We ran GW (G0W0@r²SCAN) on CdZnGe2P4 in I-4 (start: r²SCAN) and found that its calculated bandgap energy is 1.9 eV.

When a dilute Si solute in Ti2NbC2 in C2/c is calculated with r2SCAN, the enthalpy of solution of Si substituting for C is 1.44 eV, the enthalpy of solution of Si substituting for C at the solubility limit is 3.47 eV and the ΔV per Si-for-C substitution is 10.9 Å3.